First-principles data

| formula | system | functional | remark | result |
|---|---|---|---|---|
| clean Ta(110) | ordered monolayer of the thiol C11H25NS (R-SH → RS* + ½ H2, R = 11-aminoundecyl), packing density 3.72 molecules/nm², 2 per supercell | rev-vdW-DF2 | this kind of calculation missed its lab check; such changes were mostly too negative | work function change upon coating -2.55 eV |
| clean c-TaN(100) with a distorted structure | C atom (bonded to 3 H and N; one of 6 alike) of intact adsorbed ZrCp(NMe2)3, surface coverage 0.65 nm⁻² | RPBE ΔSCF on r2SCAN+rVV10 geometries | its lab check passed, but had no case like this; the thin slab distorts; the surface is metastable, as it has a lower form; the slab is probably too thin, so it may be 0.4 eV off | C 1s core-level binding energy relative to EF (calibrated against one experimental peak) 286.02 eV |